Computed values

With HSE06 ΔSCF on r2SCAN+rVV10 geometries, we obtain for a C atom (in C5H8O2; bonded to 2 C and O) of reacted acetylacetone (enol) (turned into C6H11O2 (with CH3 from the slab, on Si)) on α-cristobalite SiO2(101) with 4.9 Si-CH3 per nm² (coverage 0.61 per nm²) (remark: its lab check passed, but had no case like this; other products may be lower) a core-level C 1s binding energy (from the vacuum level of the adsorbate-free surface, calibrated to one measured line) of 291.14 eV. With ωB97M-V//r2SCAN+rVV10, we obtain for the reaction O-H* + Hf(NMe2)4 → O-Hf(NMe2)3* + HNMe2 (Hf(NMe2)4 = tetrakis(dimethylamido)hafnium) at a full inhibitor layer of butanal (bound by butanal + H* → C4H9O*; 3.0 per nm²) on hydroxylated ZrO2(-111) in the monoclinic phase, with 4.5 bridging OH/nm² (A = 1.33 nm² per cell) (remark: not checked against measurements; an unconfirmed saddle) a transition-state energy (relative to the separated reactants) of 0.19 eV, an activation barrier (from the adsorbed state) of 1.10 eV and a shift of the transition-state energy by the inhibitor (inhibited less uninhibited surface, each at its best site) of 2.82 eV.